* gas-phase dissociative ionization e⁻ + ZnEt(vinyl) → Zn(vinyl) + C2H5⁺ + 2 e⁻: CCSD(T)//ωB97X-D3(BJ) (remark: not checked against measurements) thermochemical threshold E$_{th}$(0 K) 11.12 eV